Crystal  System  Functional  Remark  Attacked-Ge Bader charge [e]  AIM charge on the departing selenium atom [e]
GeSe in non-crystalline form  reaction Ge-Se + HCl → Ge-Cl + H-Se of one molecule with one Ge-Se bond, local environment of one typical 2.4 Å bond before the molecule approaches: 4 Se around the attacked Ge, 2 Ge around the departing Se, with a 98° bond angle at the latter  r2SCAN+rVV10  a learned potential made the glass  0.94  -0.54